Simulation summary

- Si(100)-(2×1):H with one H bonded to each Si of every dimer, band of the Si-Cl stretch of Cl bonded to Si (mixed with the motion of the slab's own bonds; one mode per cell) at the reacting site after the step Si-H* + HfCl4 → Si-Cl* + HfHCl3, lateral cell size 1.2 nm²: rev-vdW-DF2 (remark: the product may have lower forms) mean length of the bonds involved in the stretch 2.102 Å
- hydroxylated m-HfO2(-111) surface (OH coverage: 2.3 nm⁻² terminal, 2.3 nm⁻² bridging), band of the antisymmetric C-H stretch of CH3 bonded to Si (6 modes per cell) at the reacting site after the step O-H* + SiMe3(NMe2) → O-SiMe3* + HNMe2, lateral cell size 1.3 nm²: rev-vdW-DF2 (remark: the product may have lower forms) mean length of the bonds involved in the stretch 1.103 Å
- AlN(10-10), with one NH2 on each top Al and one H on each top N, band of the Al-N stretch of NH2 bonded to Al (mixed with the motion of the slab's own bonds; one mode per cell), 0.9 nm² cell: rev-vdW-DF2 mean length of the bonds involved in the stretch 1.844 Å
- (101) surface of α-cristobalite SiO2 with 4.9 Q³ silanols/nm², band of the Si-O stretch of OH bonded to Si (mixed with the bend of OH bonded to Si; motion of the slab's own bonds; 4 modes per cell) at the reacting site before the step O-H* + RuCp2 → O-Ru(C5H5)* + CpH, lateral cell size 1.6 nm²: r2SCAN+rVV10 mean length of the bonds involved in the stretch 1.630 Å, axial component of the bond's Cartesian interatomic force constant 26.4 eV/Å², weight of the assigned motion in the band 50 %
- Si0.25Ge0.75(001) slab with 2×1 reconstruction and H passivation of the remaining surface sites, band of the symmetric Si-H stretch of SiH3 bonded to Si (2 modes per cell) at the reacting site after the step Si2H6(g) → SiH3* + SiH3* (at the two atoms of one dimer (bare Si and bare Si)), lateral cell size 2.5 nm²: rev-vdW-DF2 (remark: the product may have lower forms) mean length of the bonds involved in the stretch 1.497 Å
- β-Si3N4(0001) with NH2 and NH coverages of 6.0 and 6.0 nm⁻², band of the N-H stretch of hydrogen-bonded NH2 bonded to two Si (the higher in wavenumber of 2 such; one mode per cell) at the reacting site before the step N-MoF5* + NH3 → N-MoF4(NH2)* + HF (earlier: MoF6 binds at N-H and loses F as HF; one surface proton had also moved), lateral cell size 1.5 nm²: PBEsol mean length of the bonds involved in the stretch 1.068 Å
- hydroxylated alpha-Al2O3 (0001) carrying 15.3 × 10¹⁴ bridging OH/cm², band of the O-H stretch of hydrogen-bonded OH bonded to two Al (the 3rd highest in wavenumber of 3 such; one mode per cell) at the reacting site after the step O-H* + SiMe3Cl → O-SiMe3* + HCl, lateral cell size 1.4 nm²: r2SCAN+rVV10 (remark: the product may have lower forms) mean length of the bonds involved in the stretch 0.963 Å, axial component of the bond's Cartesian interatomic force constant 47.2 eV/Å², H-bond length d(H···O) 2.02 Å
- clean Ru(0001) surface, band of the Ru-Mo stretch of Mo bonded to five F and three Ru (mixed with the skeletal bend at Mo bonded to five F and three Ru; motion of the slab's own bonds; one mode per cell) at the reacting site after the step MoF6 → MoF5* + F*, lateral cell size 1.0 nm²: rev-vdW-DF2 (remark: the product may have lower forms) mean length of the bonds involved in the stretch 2.286 Å
- otherwise H-saturated Ge(110) surface, band of the antisymmetric Si-H stretch of SiH3 bonded to Si (one mode per cell) at the reacting site after the step Si2H6(g) → Si2H5* + H* (at two bonded surface atoms (bare Ge and bare Ge)), lateral cell size 1.4 nm²: PBEsol (remark: the product may have lower forms) mean length of the bonds involved in the stretch 1.498 Å